Simulation summary

- clean W(110), reaction HfCl4 → HfCl3* + Cl* (dissociative adsorption), 1.13 nm² cell: RPBE//r²SCAN+rVV10 (remark: r2SCAN+rVV10 missed its lab check on barriers; a lower path may exist) activation barrier (from the adsorbed state) 0.38 eV, transition-state energy (relative to the separated reactants) -0.75 eV, reverse barrier -0.09 eV, overall barrier (largest rise from any state to a later one) 0.46 eV
- α-cristobalite SiO2 cut along the (101) plane and hydroxylated to 4.9 Q³ Si–OH groups per nm², etch step (*NH)(*O)2SiF + HF(g) + HF(g) → (*NH)(*O)SiF2 + *OH + HF(g) (HF breaking the Si-O back bond, with a second HF as the proton's relay; NH in place of one of the site's O neighbours), 1.63 nm² cell: r²SCAN+rVV10 (remark: this method missed its lab check on barriers; a higher saddle may lie on the way) activation barrier (from the adsorbed state) 1.39 eV, transition-state energy (relative to the separated reactants) 0.12 eV, reverse barrier (from the adsorbed products) 0.54 eV
- clean Cu(111), reaction Hf(NEtMe)4 → C12H31HfN4* + H* (by C-H scission; Hf(NEtMe)4 = tetrakis(ethylmethylamido)hafnium), 1.48 nm² cell: optB88-vdW//r²SCAN+rVV10 (remark: r2SCAN+rVV10 missed its lab check on barriers) activation barrier (from the adsorbed state) 0.61 eV, transition-state energy (relative to the separated reactants) -0.93 eV
- F-covered amorphous HfO2 (6.7 F atoms/nm²), etch step HF(g) → F (on 1 Hf) + H (on 1 O) (HF splitting its H-F bond, starting over Hf and O), 1.19 nm² cell: r²SCAN+rVV10 (remark: not checked against measurements; no saddle was found; one patch of a glass that a learned potential made; the barrier from the intact adsorbed state is unknown; the surface is metastable, as it has a lower form) activation barrier (from the start of the path) 0.00 eV